{"compound": "clean TiN(100)", "system": "reaction WF6 → WF5* + F* at a full inhibitor layer of acetylacetone (enol) (bound by Hacac → C5H7O2* + ½ H2; 3.4 per nm²), less one molecule per cell,, cell footprint 1.78 nm²", "method": "optB88-vdW//r2SCAN+rVV10", "remark": "not checked against measurements; the top may be a constrained point on the way into the layer", "ETS − E(separated reactants) [eV]": -0.82, "shift of the transition-state energy by the inhibitor, inhibited less uninhibited surface, each at its best site [eV]": 1.82}
{"compound": "a-SiO2 slab with 4.1 surface OH per nm²", "system": "reaction O-H* + Hf(NEtMe)4 → O-Hf(NEtMe)3* + HNEtMe (Hf(NEtMe)4 = tetrakis(ethylmethylamido)hafnium) at a full inhibitor layer of bis(dimethylamino)dimethylsilane (bound by SiMe2(NMe2)2 + H* → SiC4H12N* + C2H7N; 2.1 per nm²), cell footprint 1.45 nm²", "method": "HSE06-D3(BJ)//r2SCAN+rVV10", "remark": "not checked against measurements; from a constrained structure, not a true saddle; one patch of a glass that a learned potential made; the slab has a lower form", "ETS − E(separated reactants) [eV]": 0.06, "activation energy Ea referenced to the adsorbed state [eV]": 0.92}
{"compound": "amorphous Si3N4 with 4.3 NH2 and 4.3 NH per nm², carrying the product of N-H* + Mo(NtBu)2(NMe2)2 → N-Mo(NtBu)2(NMe2)* + HNMe2", "system": "reaction Mo(NtBu)2(NMe2)* + H2 → MoH(NtBu)2* + HNMe2, cell footprint 2.33 nm²", "method": "ωB97M-V//r2SCAN+rVV10", "remark": "not checked against measurements; its edge-sharing tetrahedra may be unusually reactive; one patch of a glass that a learned potential made; the reference surface relaxed to a lower form; the slab has a lower form", "ETS − E(separated reactants) [eV]": 1.38, "ΔE, separated reactants → adsorbed products [eV]": -0.05, "overall reaction energy, separated reactants to separated products [eV]": 0.57, "byproduct desorption energy, E_des [eV]": 0.62}
{"compound": "clean Ru(0001)", "system": "reaction [C8H10N]* + HfCp(NMe2)3 → NMe2* + [C8H10N]Hf(C5H5)(NMe2)2* (HfCp(NMe2)3 = (cyclopentadienyl)tris(dimethylamido)hafnium) at a full inhibitor layer of N,N-dimethylaniline (bound by PhNMe2 → C8H10N* + ½ H2; 1.9 per nm²), cell footprint 1.57 nm²", "method": "optB88-vdW//r2SCAN+rVV10", "remark": "not checked against measurements; from a constrained structure, not a true saddle", "ETS − E(separated reactants) [eV]": 4.49, "activation energy Ea referenced to the adsorbed state [eV]": 5.44}
{"compound": "a-Al2O3 slab with 7.2 surface OH per nm²", "system": "reaction O-H* + MoCl5 → O-MoCl4* + HCl at a full inhibitor layer of butanoic acid (bound by nPrCOOH + OH* → C4H7O2* + H2O; 4.5 per nm²), cell footprint 1.11 nm²", "method": "HSE06-D3(BJ)//r2SCAN+rVV10", "remark": "not checked against measurements; from a constrained structure, not a true saddle; one patch of a glass that a learned potential made; the slab has a lower form", "ETS − E(separated reactants) [eV]": 3.07, "activation energy Ea referenced to the adsorbed state [eV]": 3.65, "shift of the transition-state energy by the inhibitor, inhibited less uninhibited surface, each at its best site [eV]": 4.51}
{"compound": "bare W(110)", "system": "reaction MoCl5 → MoCl4* + Cl* at a full inhibitor layer of butanethiol (bound by BuSH → C4H9* + S* + ½ H2; 2.7 per nm²), less one molecule per cell,, 1.48 nm² cell", "method": "optB88-vdW//r2SCAN+rVV10", "remark": "not checked against measurements; an unconfirmed saddle", "ETS − E(separated reactants) [eV]": -4.60, "activation energy Ea referenced to the adsorbed state [eV]": 0.54, "shift of the transition-state energy by the inhibitor, inhibited less uninhibited surface, each at its best site [eV]": 1.39}
{"compound": "methyl-terminated OSG (SiCOH) with Me/Si = 1.0 (Si22C22O33H66 cell)", "system": "reaction Si-CH3 + HCl → Si-Cl + CH4 of one molecule with one Si-CH3 bond, for one 1.85 Å Si–C bond selected for low product energy, attacked Si coordinated by 2 O and 2 C, leaving C by 3 H and 1 Si, at 110°, 111° and 112° to the breaking bond", "method": "rev-vdW-DF2 on r2SCAN+rVV10 geometries", "remark": "barely checked against measurements; the glass is a bond-switching model; probably about 0.2 eV too low, to judge by coupled cluster on molecules", "TS energy (relative to the isolated molecule and bare glass) [eV]": 1.42, "reaction barrier measured from the molecule's most stable state beside the bond [eV]": 1.27}
{"compound": "porous OSG low-k dielectric (SiCOH) with Si:CH3 = 3:2 (represented by Si27C18O45H54)", "system": "reaction Si-O + HF → Si-F + H-O of one molecule with one Si-O bond, a single typical 1.62 Å bond between the attacked Si (bound to 3 O, 1 C) and the leaving O (bound to 2 Si, bond angle 141°)", "method": "PBE0-D3(BJ) on r2SCAN+rVV10 geometries", "remark": "barely checked against measurements; the glass is a bond-switching model; probably about 0.2 eV too low, to judge by coupled cluster on molecules", "TS energy (relative to the isolated molecule and bare glass) [eV]": 1.05, "reaction barrier measured from the molecule's most stable state beside the bond [eV]": 1.44}
{"compound": "Si32C16O48H32 supercell representing OSG (SiCOH) with one CH2 bridge per three oxygen bridges", "system": "reaction Si-O + NH3 → Si-NH2 + H-O of one molecule with one Si-O bond, for one 1.62 Å Si–O bond chosen for its low-energy transition state, attacked Si coordinated by 4 O, leaving O by 2 Si, Si–O–Si angle 135°", "method": "r2SCAN+rVV10", "remark": "barely checked against measurements; the glass is a bond-switching model; probably about 0.2 eV too low, to judge by coupled cluster on molecules", "TS energy (relative to the isolated molecule and bare glass) [eV]": 1.17, "reaction barrier measured from the molecule's most stable state beside the bond [eV]": 1.38}
{"compound": "amorphous HfO2 with 6.7 OH per nm²", "system": "reaction O-[C6H11]* + HfCl4 → O-HfCl3* + [C6H11]Cl at a full inhibitor layer of 3-hexyne (bound by hexyne + H* → C6H11*; 2.5 per nm²), 1.19 nm² cell", "method": "ωB97M-V//r2SCAN+rVV10", "remark": "not checked against measurements; from a constrained structure, not a true saddle; one patch of a glass that a learned potential made", "ETS − E(separated reactants) [eV]": 0.41, "activation energy Ea referenced to the adsorbed state [eV]": 2.40}
{"compound": "amorphous Si40O70 cell representing SiOₓ at x = 1.75", "system": "reaction Si-Si + H2O → Si-OH + H-Si of one molecule with one Si-Si bond, at one 2.32 Å bond picked for a low transition state and as typical, with the attacked Si bonded to 3 O and 1 Si, and the leaving Si to 3 O and 1 Si at angles of 103°, 111° and 119° to the bond", "method": "rev-vdW-DF2 on r2SCAN+rVV10 geometries", "remark": "barely checked against measurements; the glass is a bond-switching model; other bonds change too; probably about 0.2 eV too low, to judge by coupled cluster on molecules", "TS energy (relative to the isolated molecule and bare glass) [eV]": 1.57, "reaction barrier measured from the molecule's most stable state beside the bond [eV]": 1.99}
{"compound": "bare Cu(111)", "system": "reaction HfCl4 → HfCl3* + Cl* at a full inhibitor layer of 2,2,6,6-tetramethyl-3,5-heptanedione (enol) (bound by Hthd → C11H19O2* + ½ H2; 1.3 per nm²), 1.48 nm² cell", "method": "optB88-vdW//r2SCAN+rVV10", "remark": "not checked against measurements; an unconfirmed saddle; includes a rearrangement of the surface; the inhibitors move aside, over an unknown barrier", "ETS − E(separated reactants) [eV]": -2.37, "shift of the transition-state energy by the inhibitor, inhibited less uninhibited surface, each at its best site [eV]": -1.66}